Computed values

Calculations on FeRuTe2Se2 (P2/m) ((100)-plane biaxial strain: +0.5%) with DFT-PBE (remark: doubtful) yield an a-axis lattice constant of 5.115 angstrom, a unit-cell parameter b of 3.865 angstrom, a c-axis lattice parameter of 6.172 angstrom, a ρ_calc of 7.770 g cm⁻³, a ⟨dNN⟩ of 2.483 angstrom and a shortest Fe–neighbor distance in the first coordination shell of 2.434 angstrom.

Calculations on FePI (Pmn21) (-1% axial strain in the [010] direction) with revPBE yield an average volume per atom of 19.0 Å^3/atom.

Calculations on TiPbBa2O6 (Pmm2) (-2.4% axial strain in the [100] direction) with PET-OMAD-S (machine-learned potential) yield an energy difference ΔE with respect to the unstrained lattice of 4.788 meV per atom and a uniaxial tensile stress (negative in compression) of -3.880 GPa.

Calculations on SnCu2Co (P4mm) with PW91 yield a net magnetic moment μ of 0.19 μB per atom.

With DFT-PBE, we obtain for Hg5CdTe6 (C2) ((001)-plane biaxial strain: +2%) a maximum first-shell Cd–neighbour separation r_max of 3.005 angstrom and a relative change in the (001) interplanar spacing of -0.838 %.

Calculations on FeMoPBi (P3m1) with DFT (LDA) yield a net magnetic moment μ of 0.00 μB per atom.

Calculations on ordered Hf0.5Ti0.5O2 (Pc) ((010)-plane biaxial strain: -1.5%) with DFT-PBEsol yield a maximum first-shell Ti–neighbour separation r_max of 2.156 angstrom and a relative change in the (010) interplanar spacing of 1.567 %.

With DFT-PBEsol, we obtain for Ga2NP (Cm) an electronic DOS in a window of about ±0.4 eV centered on the Fermi energy of 0.021 states/eV per atom.